GFN1-xTB (tight binding) predicts that Al5Ga3As6Sb2 (Cm) has a mixing energy relative to Ga4As3Sb and Al4As3Sb in the Pm structure of -29.13 meV/atom. MS1 predicts that a (110) slab of monoclinic lutetium orthotantalate (C2/m) (11.3 Å thick) has a theoretical lowest direct bandgap of 4.513 eV.